First-principles data

Compound, System, Method, Remark, Result
amorphous SiO₂ surface with OH at an areal density of 4.1 nm⁻², "C atom (in C7H9O2Si; bonded to 2 C and Si) of the adsorbed product of the step O-SiPh(OMe)2* + H2O → O-SiPh(OH)(OMe)* + MeOH (earlier: SiPh(OMe)3 binds at O-H and loses OMe as MeOH), surface coverage 0.69 nm⁻²", PBEsol ΔSCF on r²SCAN+rVV10 geometries, "not checked against measurements; one small patch, and a learned potential made the glass; the surface is metastable, as it has a lower form; the product may have lower forms", core-level C 1s binding-energy shift (relative to C bonded to 2 C and Si in gaseous SiPh(OMe)3) -0.07 eV
p(2×2) asymmetric-dimer reconstruction of clean Si(100), "C atom (bonded to O and Co, and to Si of the surface) of intact adsorbed Co(CO)3(NO), surface coverage 0.85 nm⁻²", HSE06 ΔSCF on r²SCAN+rVV10 geometries, "not checked against measurements; less sure, as electrons probably drifted into a level that the hole pulls down", XPS chemical shift of C 1s vs. C bonded to O and Co in the free Co(CO)₃(NO) molecule -2.80 eV
hydroxyl-terminated α-Al₂O₃(0001) at a bridging OH coverage of 15.3 nm⁻², "C atom (in C8H24N4Ta; bonded to 3 H and N; one of 8 alike) of the adsorbed product of the step O-H* + Ta(NMe2)5 → O-Ta(NMe2)4* + HNMe2, surface coverage 0.73 nm⁻²", r²SCAN ΔSCF on r²SCAN+rVV10 geometries, not checked against measurements; the product may have lower forms, core-level C 1s binding-energy shift (relative to C bonded to 3 H and N in gaseous Ta(NMe2)5) -1.21 eV; initial-state part of the C 1s shift (relative to C bonded to 3 H and N in gaseous Ta(NMe2)5) -0.42 eV; final-state (screening) part of the C 1s shift (relative to C bonded to 3 H and N in gaseous Ta(NMe2)5) -0.79 eV
bare Mo(110), "C atom (in C6H5S; bonded to H and 2 C, and to Mo of the surface; C-C 1.43 to 1.46 Å, C-surface Mo 2.23 Å; one of 2 alike) of reacted PhSH (split into C6H5S (on Mo) and H (on Mo)), coverage 0.89 per nm²", RPBE ΔSCF on r²SCAN+rVV10 geometries, not checked against measurements; other products may be lower, "core-level C 1s binding-energy shift (relative to C bonded to H and 2 C in gaseous PhSH, 1.39 and 1.39 Å from its heavy neighbours, after adding the adsorbate-free surface's work function) -1.78 eV"
SiO2 on the polar faces of 4H-SiC (model 3), "C atom (bonded to 3 Si at 1.88 Å; 0.0 Å from the defect's centre; 0.4 Å into the amorphous SiO2 from the interface at the Si face (0001) of 4H-SiC) at a C dangling bond (backed by three Si, a C adatom on the hollow site) (charge -1; 0.4 Å into the amorphous SiO2 from the interface at the Si face (0001) of 4H-SiC) in a stack", r²SCAN ΔSCF on HSE06 geometries, atoms' shifts narrowly missed their lab check; one small model of the interface, C 1s chemical shift relative to the same atom in the absence of the defect -1.96 eV
Ru(0001) slab with an ordered (2×2) overlayer of O adatoms in threefold hcp positions (¼ monolayer), "C atom (bonded to O, and to Ru of the surface) of intact adsorbed CO, surface coverage 0.99 nm⁻²", r²SCAN ΔSCF on r²SCAN+rVV10 geometries, not checked against measurements, "C 1s CLS vs. O-bonded C in gas-phase CO (WF of the adsorbate-free surface added) -5.55 eV; C 1s initial-state shift vs. O-bound C in CO(g), adsorbate-free surface work function added 0.41 eV; C 1s final-state shift (screening part only) vs. O-bonded C in CO(g), after adding the adsorbate-free surface work function -5.96 eV"
clean amorphous InGaZnO₄ surface, "C atom (bonded to 3 H and C; C-C 1.53 Å; one of 3 alike) of intact adsorbed SiH3(NiPr2), surface coverage 0.86 nm⁻²", HSE06 ΔSCF on r²SCAN+rVV10 geometries, "not checked against measurements; one small patch, and a learned potential made the glass; partly dissociated, with a bond stretched by over 18%; at best metastable, as a reacted form is lower; a bond of the surface opens", C 1s binding energy minus that of C bonded to 3 H and C in gaseous SiH₃(NiPr₂) 0.78 eV
hydroxylated (1̄11) surface of monoclinic HfO₂ with 2.3 terminal and 2.3 bridging OH groups per nm², "C atom (in C3H7Cl2Si; bonded to 2 H and 2 C) of reacted Si(nPr)Cl3 (split into C3H7Cl2Si (on Hf and O) and Cl (on Hf)), surface coverage 0.76 nm⁻²", r²SCAN ΔSCF on r²SCAN+rVV10 geometries, not checked against measurements; other products may be lower, core-level C 1s binding-energy shift (relative to C bonded to 2 H and 2 C in gaseous Si(nPr)Cl3) -1.49 eV; initial-state part of the C 1s shift (relative to C bonded to 2 H and 2 C in gaseous Si(nPr)Cl3) -0.52 eV; final-state (screening) part of the C 1s shift (relative to C bonded to 2 H and 2 C in gaseous Si(nPr)Cl3) -0.97 eV